{"formula": "gas-phase dissociation Ir(MeCp) → Ir + MeCp", "xc": "B2GP-PLYP-D3(BJ)//ωB97X-D3(BJ)", "remark": "not checked against measurements; includes a large, rough spin-orbit shift", "bond dissociation energy at 0 K [eV]": 3.05}
{"formula": "amorphous In-Ga oxide (In:Ga = 1:2)", "case": "Ga atom (neighbours O at 1.82, 1.82 and 1.86 Å; nearest metal In at 2.82 Å; 1.54 Å from the defect) at an O vacancy (charge +1; the missing O was bonded to 1 In and 2 Ga; nearest metals Ga at 1.5 Å, Ga at 2.1 Å, In at 2.2 Å, Ga at 3.4 Å and Ga at 3.4 Å)", "xc": "r²SCAN", "remark": "not checked against measurements; a learned potential made the glass; this method's Ga and In couplings were 30 to 70% too small in two measured radicals; the isotropic part lacks core polarization; this form is never the stable one in HSE06", "isotropic ⁶⁹Ga hyperfine coupling [MHz]": 772, "principal ⁶⁹Ga hyperfine value (smallest in size) [MHz]": 710, "principal ⁶⁹Ga hyperfine value (middle in size) [MHz]": 715, "principal ⁶⁹Ga hyperfine value (largest in size) [MHz]": 890}
{"formula": "WSi2", "sg": "No. 139", "case": "free-standing 0.63 nm diameter [001] nanowire, 18 atoms/cell, cell formula W6Si12, 300 K, I ∥ wire axis", "xc": "RPBE on rescaled r²SCAN geometries", "remark": "not checked against measurements", "ballistic conductance [G₀]": 3.01, "ballistic conductance per cross-sectional area [×10¹⁵ S/m²]": 0.739, "ratio to the bulk's ballistic conductance per area": 5.19, "ratio to the bulk's conductivity (at the same constant relaxation time)": 2.52}
{"formula": "unmodified (-111) face of monoclinic-phase ZrO2", "case": "ligand transfer O* + Hacnac → O-H* + acnac* (acnac = 4-iminopent-2-en-2-olate), which hands acnac to a top Zr atom (originally bonded to 6 O), lateral cell area of 1.33 nm²", "xc": "r²SCAN+rVV10", "length of the new O-Zr bond in the product [Å]": 2.23, "length of the new H-O bond in the product [Å]": 0.96}
{"formula": "amorphous In-Ga-Zn oxide (In:Ga:Zn = 5:1:6)", "case": "In atom (bonded to 6 O; 3.01 Å from the defect) at interstitial H (charge +1; as a hydroxyl; nearest metals Zn at 2.3 Å, In at 2.4 Å, In at 2.5 Å, Zn at 2.6 Å and In at 3.0 Å)", "xc": "LAK on r²SCAN geometries", "remark": "such values missed their lab check, which had only other elements; a learned potential made the glass; the sign means little, as η is near 1", "quadrupole coupling C_Q of ¹¹⁵In [MHz]": 200}
{"formula": "OH-terminated amorphous SiO2 (4.1 OH nm⁻²)", "case": "inhibitor layer of (3-aminopropyl)triethoxysilane (bound by APTES + H* → SiC7H18NO2* + C2H6O), surface cell area 1.45 nm², 0.7 molecules nm⁻²", "xc": "r²SCAN+rVV10", "remark": "one patch of a glass that a learned potential made; the slab has a lower form", "mean length of the Si-O bonds to the surface [Å]": 1.63, "mean Bader charge of a molecule's largest adsorbed fragment [e]": 1.00, "change in the cell's dipole moment from the uninhibited surface (positive if its positive end points outward) [e Å]": 0.38}
{"formula": "clean molybdenum (110) surface", "case": "p-toluidine adsorbed, cell footprint 1.12 nm², gas pressure set to 10 Pa", "xc": "transition-state theory on optB88-vdW//r²SCAN+rVV10", "remark": "not checked against measurements", "log10 of the equilibrium fractional coverage by the intact molecule, ignoring reactions (250 °C)": 0.0}
{"formula": "gas-phase electron-impact dissociative ionization SiCl2(OH2) + e⁻ → H2O⁺ + SiCl2 + 2e⁻", "xc": "PBE0-D3(BJ)//ωB97X-D3(BJ)", "remark": "not checked against measurements", "thermochemical threshold energy at 0 K [eV]": 12.90}